[HSE06 hybrid DFT] BaSrIn2Al2Te8 (No. 89): formation energy = -0.98 eV/atom
[r2SCAN meta-GGA] VAu3(100) slab (No. 129), thickness t = 6.2 Å: work function = 4.72 eV
[DFT-LDA] CaO2(001) slab (No. 71), thickness t = 11.4 Å: calculated smallest direct gap = 1.950 eV
[DFT (PBEsol)] Sr3CaSn2O8 (No. 38) (remark: doubtful: the cell and its end members may not have kept one structure): energy of mixing from Sr2SnO4 and Ca2SnO4 in the I4/mmm structure = 6.385 meV/atom
[r2SCAN+SOC] HfIrRhSn (No. 119) (remark: doubtful: the average over energy may be far from the value at the Fermi level itself, and can even change the other way): density of states within about 0.4 eV of the Fermi level = 0.405 states/eV per atom
[DD-RSH-CAM] K4AuCuAsP (No. 8): calculated band gap = 2.11 eV
[r2SCAN+SOC] AuAlS2 (No. 166), Va_S^0, 64-atom cell, chemical potentials of the pure elements (remark: doubtful: it includes the strain energy of another functional's geometry): formation energy = 2.31 eV
[HSEsol+SOC] RuPdAs(110) slab (No. 216), thickness t = 8.1 Å: density of states within about 0.2 eV of the Fermi level = 0.443 states/eV per atom